At the r2SCAN+U level, monoclinic InTiO₃ (P2₁/c, No. 14) shows a density of 5.07 g/cm³ and an energy above competing phases of 20 meV/atom. According to r2SCAN+rVV10, hexagonal SrAuSb (P6̄m2, No. 187) has a net moment of 0.0 μB per atom.